Calculated properties

| Compound | Symmetry | Case | Method | Result | experiment |
|---|---|---|---|---|---|
| O₃₂Sr₂₃YZr₄ | Cmmm | - | r²SCAN | density ρ 4.78 g/cc; ΔE vs. competing phases 40 meV per atom; energy of cohesion 5.81 eV per atom; DOS at the Fermi level 0.13 per eV per atom | - |
| CdHg₂STe₂ | Imm2 | - | r2SCAN+rVV10 | density ρ 7.09 g/cc; ΔE vs. competing phases 61 meV per atom; energy of cohesion 2.13 eV per atom | - |
| ordered In₀.₅Al₀.₅O | R-3m | no spin | r²SCAN | density ρ 5.33 g/cc; energy of cohesion 4.51 eV per atom; DOS at the Fermi level 0.041 per eV per atom | - |
| CaNO₂Ta | Pmc2₁ | - | r²SCAN | density ρ 7.23 g/cc; ΔE vs. competing phases 1 meV per atom; energy of cohesion 6.77 eV per atom | - |
| MoAl5 | P6322 | - | r²SCAN | density ρ 4.22 g/cc; ΔE vs. competing phases -15 meV per atom; energy of cohesion 4.20 eV per atom; DOS at the Fermi level 0.16 per eV per atom | MoAl5 (phase not stated): density = 3.981 g/cm³ (X-ray) |
| Cd₂O₃Rb₂ | P2₁/c | - | r²SCAN | density ρ 5.42 g/cc; ΔE vs. competing phases -6 meV per atom; energy of cohesion 2.98 eV per atom | - |
| LiInS2 | Pna21 | - | r²SCAN | density ρ 3.37 g/cc; ΔE vs. competing phases -64 meV per atom; energy of cohesion 3.60 eV per atom | density = 3.54 g/cm³ (orthorhombic) |
| C₅Hf₈ | R-3m | - | r²SCAN | density ρ 12.48 g/cc; ΔE vs. competing phases 26 meV per atom; energy of cohesion 7.71 eV per atom; DOS at the Fermi level 0.30 per eV per atom | - |
| AgCd₂InSe₄ | I-42m | - | r²SCAN | density ρ 5.57 g/cc; ΔE vs. competing phases 1 meV per atom; energy of cohesion 2.84 eV per atom | - |
| Cd₂S₄Si | I-42m | - | r2SCAN+rVV10 | density ρ 3.73 g/cc; ΔE vs. competing phases 7 meV per atom; energy of cohesion 3.61 eV per atom | - |
| Al₈Co₂Mn | Cmmm | - | r²SCAN | density ρ 3.60 g/cc; ΔE vs. competing phases 176 meV per atom; energy of cohesion 3.93 eV per atom; DOS at the Fermi level 0.33 per eV per atom | - |
| half-Heusler CoSbV | - | - | r²SCAN | density ρ 7.84 g/cc; ΔE vs. competing phases 53 meV per atom; energy of cohesion 4.16 eV per atom; DOS at the Fermi level 0.96 per eV per atom | - |
| CuFeO₃SSr₂ | P4/nmm | - | r²SCAN | density ρ 5.26 g/cc; ΔE vs. competing phases -5 meV per atom; energy of cohesion 5.07 eV per atom | - |
| CoFe₇ | Im-3m | - | r²SCAN | density ρ 8.09 g/cc; ΔE vs. competing phases 8 meV per atom; energy of cohesion 4.73 eV per atom; DOS at the Fermi level 0.74 per eV per atom | - |
| AlC₂Cr₃ | P6₃/mmc | - | r²SCAN | density ρ 5.26 g/cc; ΔE vs. competing phases 25 meV per atom; energy of cohesion 4.94 eV per atom; DOS at the Fermi level 0.59 per eV per atom | - |
| hexagonal Si₃Ti₅ | - | - | r2SCAN+rVV10 | density ρ 4.41 g/cc; ΔE vs. competing phases -37 meV per atom; energy of cohesion 5.70 eV per atom; DOS at the Fermi level 0.49 per eV per atom | density = 4.31 g/cm³ (hexagonal) |
| Zr4Pt2N | Fd-3m | - | r²SCAN | density ρ 10.43 g/cc; ΔE vs. competing phases 1 meV per atom; energy of cohesion 6.86 eV per atom; DOS at the Fermi level 0.20 per eV per atom | - |
| Dy₄GeNi₃ | Pmm2 | - | r2SCAN+rVV10 | density ρ 9.24 g/cc; ΔE vs. competing phases 40 meV per atom; DOS at the Fermi level 0.67 per eV per atom | - |
| AlAsFNaO₄ | C2/c | - | r²SCAN | density ρ 3.91 g/cc; ΔE vs. competing phases -43 meV per atom; energy of cohesion 4.92 eV per atom | density = 3.92 g/cm³ (durangite, monoclinic, calculated from X-ray cell) |
| O₂ScY | R-3m | - | r²SCAN | density ρ 4.12 g/cc; ΔE vs. competing phases 68 meV per atom; energy of cohesion 6.62 eV per atom | - |
| HfTaV₄ | P4/mmm | - | r²SCAN | density ρ 9.61 g/cc; ΔE vs. competing phases 61 meV per atom; energy of cohesion 5.49 eV per atom; DOS at the Fermi level 0.74 per eV per atom | - |
| AlGa₁₄O₂₄V | P1 | - | r²SCAN | density ρ 5.71 g/cc; ΔE vs. competing phases 4 meV per atom; energy of cohesion 5.10 eV per atom | - |
| NiSb3 | Im-3 | - | r²SCAN | density ρ 7.26 g/cc; ΔE vs. competing phases 15 meV per atom; energy of cohesion 3.20 eV per atom; DOS at the Fermi level 0.63 per eV per atom | - |
| ZnBe2Se3 | Fdd2 | - | r2SCAN+rVV10 | density ρ 4.72 g/cc; ΔE vs. competing phases 13 meV per atom; energy of cohesion 3.81 eV per atom | - |
| Y7ScCr8Te8O48 | P-1 | - | r2SCAN+U | density ρ 5.46 g/cc; ΔE vs. competing phases 6 meV per atom | - |
| S₃ScTlZn | Cmcm | - | r2SCAN+rVV10 | density ρ 5.15 g/cc; energy of cohesion 4.26 eV per atom | - |
| Mg₅NdNi | Cmcm | - | r²SCAN | density ρ 3.53 g/cc; ΔE vs. competing phases 7 meV per atom; DOS at the Fermi level 0.39 per eV per atom | - |
| C₄Nb₄Sc | I4/m | - | r²SCAN | density ρ 6.73 g/cc; ΔE vs. competing phases -10 meV per atom; energy of cohesion 7.44 eV per atom; DOS at the Fermi level 0.20 per eV per atom | - |
| BaInLaO₄ | Pca2₁ | - | r²SCAN | density ρ 6.58 g/cc; ΔE vs. competing phases 35 meV per atom; energy of cohesion 5.60 eV per atom | - |
| FeMnSi₂ | P2₁ | - | r²SCAN | density ρ 6.10 g/cc; ΔE vs. competing phases 40 meV per atom; energy of cohesion 4.60 eV per atom; DOS at the Fermi level 0.50 per eV per atom | - |
| C15 LaPt₂ | Fd-3m | - | r²SCAN | density ρ 14.68 g/cc; ΔE vs. competing phases 10 meV per atom; energy of cohesion 6.25 eV per atom; DOS at the Fermi level 0.30 per eV per atom | - |
| Cu₉La₃Ni₂ | Immm | - | r²SCAN | density ρ 7.98 g/cc; ΔE vs. competing phases 47 meV per atom; energy of cohesion 4.14 eV per atom; DOS at the Fermi level 0.39 per eV per atom | - |